First-principles data

Task: estimate the r2SCAN on HSE06 geometries result for a pair made of nitrogen at an interstitial site and a titanium-for-hafnium substitution in baddeleyite-type hafnium dioxide (charge 0, spin 1/2, about C1 symmetry, nucleus: O with 3 Hf at 2.05 to 2.09 Å, 3.17 Å from the atom with the most spin) (remark: this charge is never the stable one).
Answer: nuclear quadrupole coupling constant of ¹⁷O -1.09 MHz and local spin population from Voronoi analysis 0.030 electrons

Task: estimate the r2SCAN on HSE06 geometries result for an osmium-for-zirconium substitution in monoclinic zirconium oxide (charge +2, spin 1, about C1 symmetry, nucleus: O with 1 Os at 1.93 Å and 2 Zr at 2.19 to 2.21 Å, 1.93 Å from the atom with the most spin).
Answer: nuclear quadrupole coupling constant of ¹⁷O -5.88 MHz and local spin population from Voronoi analysis 0.188 electrons

Q: What does r2SCAN on HSE06 geometries give for a pair made of hydrogen at an interstitial site and an aluminum-for-titanium substitution in tetragonal strontium titanium oxide in I4/mcm (charge +1, spin 1/2, about C1 symmetry, nucleus: O with 1 Al at 1.89 Å, 1 Ti at 2.17 Å and 2 Sr at 2.67 to 2.81 Å, with the most spin) (remark: some of the distortion may be the host's own)?
A: The nuclear quadrupole coupling constant of ¹⁷O is -7.75 MHz and the local spin population from Voronoi analysis is 0.464 electrons.

Q: What does r2SCAN on HSE06 geometries give for Zn on Ga's site next to Zr on Ga's site in beta-Ga2O3 in C2/m (charge +1, spin 1/2, on the Ga site with 4 O at a mean 1.84 Å and the Ga site with 6 O at a mean 2.00 Å, about C1 symmetry, nucleus: O with 3 Ga at 1.87 to 2.03 Å, 2.38 Å from the atom with the most spin)?
A: The nuclear quadrupole coupling constant of ¹⁷O is 0.73 MHz and the local spin population from Voronoi analysis is 0.271 electrons.

Q: What does r2SCAN on HSE06 geometries give for a tin-for-hafnium substitution in hafnon (hafnium orthosilicate) (charge -1, spin 1/2, about D2d symmetry, nucleus: O with 1 Si at 1.61 Å, 1 Hf at 2.17 Å and 1 Sn at 2.20 Å, 2.2 Å from the atom with the most spin, mean of 4 alike) (remark: this charge is never the stable one)?
A: The nuclear quadrupole coupling constant of ¹⁷O is 3.04 MHz and the local spin population from Voronoi analysis is 0.071 electrons.

Q: What does HSE give for a pair made of a lanthanum vacancy defect and a hafnium-for-lanthanum substitution in hexagonal lanthanum(III) oxide in P-3m1 (charge +1, spin 1/2, about C1 symmetry, nucleus: O with 1 O at 1.33 Å and 5 La at 2.75 to 2.95 Å, 1.33 Å from the atom with the most spin) (remark: a lower, rearranged state exists; the sign means little, as η is near 1)?
A: The nuclear quadrupole coupling constant of ¹⁷O is -13.7 MHz and the η is 0.99.

Task: estimate the r2SCAN on HSE06 geometries result for a pair made of a silicon-for-hafnium substitution and a lanthanum-for-hafnium substitution in HZO in Pc (polar orthorhombic phase, Hf and Zr in alternate (001) planes, charge 0, spin 1/2, about C1 symmetry, nucleus: O with 1 O at 2.09 Å, 1 Hf at 2.14 Å and 2 Zr at 2.17 to 2.26 Å, with the most spin) (remark: a lower, rearranged state exists).
Answer: nuclear quadrupole coupling constant of ¹⁷O -9.39 MHz and local spin population from Voronoi analysis 0.586 electrons

Q: What does r2SCAN on HSE06 geometries give for a pair made of hydrogen at an interstitial site and a lanthanum-for-zirconium substitution in zirconium orthosilicate in I4₁/amd (charge -1, spin 1/2, about C1 symmetry, nucleus: O with 1 H at 0.99 Å, 1 Si at 1.68 Å, 1 Zr at 2.36 Å and 1 La at 2.57 Å, 2.36 Å from the atom with the most spin) (remark: this charge is never the stable one; the sign means little, as η is near 1)?
A: The nuclear quadrupole coupling constant of ¹⁷O is -6.33 MHz.

Q: What does r2SCAN on HSE06 geometries give for a pair made of an oxygen interstitial and a zirconium-for-silicon substitution in alpha-quartz silicon dioxide in P3₂21 (charge -1, spin 1/2, about C1 symmetry, nucleus: O with 1 Si at 1.79 Å, 1 O at 2.04 Å and 1 Zr at 2.06 Å, part of the defect and with the most spin)?
A: The nuclear quadrupole coupling constant of ¹⁷O is -8.11 MHz and the local spin population from Voronoi analysis is 0.572 electrons.

Task: estimate the r2SCAN on HSE06 geometries result for Re on Mg's site in MgO in Fm-3m (charge +3, spin 1, about D4h symmetry, nucleus: O with 1 Re at 2.02 Å and 5 Mg at 2.16 to 2.26 Å, 2.02 Å from the atom with the most spin, mean of 2 alike).
Answer: nuclear quadrupole coupling constant of ¹⁷O -3.47 MHz and local spin population from Voronoi analysis 0.125 electrons

Task: estimate the r2SCAN on HSE06 geometries result for Rh on Ge's site in rutile GeO2 in P42/mnm (charge 0, spin 1/2, about D2h symmetry, nucleus: O with 2 Ge at 1.88 Å and 1 Rh at 1.93 Å, 1.93 Å from the atom with the most spin, mean of 2 alike).
Answer: nuclear quadrupole coupling constant of ¹⁷O 6.60 MHz and local spin population from Voronoi analysis 0.093 electrons

Task: estimate the DD-PBE0 on HSE06 geometries result for an yttrium-for-titanium substitution in rutile titania in P4₂/mnm (charge 0, spin 1/2, about C1 symmetry, nucleus: O with 3 Ti at 1.92 to 2.05 Å, 2.75 Å from the atom with the most spin) (remark: the sign means little, as η is near 1).
Answer: nuclear quadrupole coupling constant of ¹⁷O 1.46 MHz

Task: estimate the r2SCAN on HSE06 geometries result for a pair made of an aluminum-for-silicon substitution and an aluminum-for-silicon substitution in disilicon dinitride oxide in Cmc2₁ (charge -1, spin 1/2, about C1 symmetry, nucleus: O with 2 Si at 1.62 to 1.63 Å, 2.71 Å from the atom with the most spin).
Answer: nuclear quadrupole coupling constant of ¹⁷O -4.97 MHz and local spin population from Voronoi analysis 0.028 electrons

Q: What does PBEsol on HSE06 geometries give for Pd on Al's site in alpha-Al2O3 in R-3c (charge -2, spin 1/2, about C1 symmetry, nucleus: O with 3 Al at 1.77 to 1.86 Å and 1 Pd at 2.10 Å, 2.1 Å from the atom with the most spin) (remark: the sign means little, as η is near 1)?
A: The nuclear quadrupole coupling constant of ¹⁷O is 1.60 MHz.

Task: estimate the r2SCAN on HSE06 geometries result for a pair made of a zirconium-for-yttrium substitution and a hafnium-for-yttrium substitution in cubic yttrium(III) oxide in Ia-3 (charge +1, spin 1/2, on the Y site with 6 O at a mean 2.28 Å and the Y site with 6 O at a mean 2.28 Å, about C1 symmetry, nucleus: O with 1 Hf at 2.09 Å, 1 Zr at 2.21 Å and 2 Y at 2.37 to 2.44 Å, 2.21 Å from the atom with the most spin).
Answer: nuclear quadrupole coupling constant of ¹⁷O 0.79 MHz and local spin population from Voronoi analysis 0.072 electrons

Q: What does r2SCAN on HSE06 geometries give for Hf on In's site next to Zn on Ga's site in InGaZnO4 in P2/m (Ga and Zn ordered in rows, charge +1, spin 1/2, on the In site with 6 O at a mean 2.19 Å, about Cs symmetry, nucleus: O with 1 Ga at 1.95 Å and 3 In at 2.18 to 2.25 Å, 2.69 Å from the atom with the most spin)?
A: The nuclear quadrupole coupling constant of ¹⁷O is -1.35 MHz and the local spin population from Voronoi analysis is 0.034 electrons.

Task: estimate the r2SCAN on HSE06 geometries result for a pair made of oxygen at an interstitial site and a substitutional sulfur dopant in germanium (at the measured lattice, charge +1, spin 1/2, about C1 symmetry, nucleus: O with 2 Ge at 1.76 to 1.80 Å, part of the defect, 3.68 Å from the atom with the most spin).
Answer: nuclear quadrupole coupling constant of ¹⁷O -6.68 MHz and local spin population from Voronoi analysis 0.005 electrons

Q: What does r2SCAN on HSE06 geometries give for a pair made of oxygen at an interstitial site and a magnesium-for-silicon substitution in 4H-silicon carbide in P6₃mc (4H polytype, charge +1, spin 1/2, on the quasi-cubic site of Si, about C1 symmetry, nucleus: O with 1 C at 1.31 Å, 1 Si at 1.70 Å and 1 Mg at 1.99 Å, part of the defect, 2.96 Å from the atom with the most spin)?
A: The nuclear quadrupole coupling constant of ¹⁷O is 9.09 MHz and the local spin population from Voronoi analysis is -0.012 electrons.

Q: What does DD-PBE0 on HSE06 geometries give for Mo on Zn's site in wurtzite ZnO in P63mc (charge +3, spin 1/2, about Cs symmetry, nucleus: O with 3 Zn at 1.95 to 1.98 Å and 1 Mo at 2.16 Å, 2.16 Å from the atom with the most spin) (remark: the sign means little, as η is near 1)?
A: The nuclear quadrupole coupling constant of ¹⁷O is 0.45 MHz.